Calculated properties

crystal, space group, functional, remark, lattice constant a [Å], lattice constant c [Å]
Co2MnMo, P4/mmm, r2SCAN, doubtful, 3.637, 3.757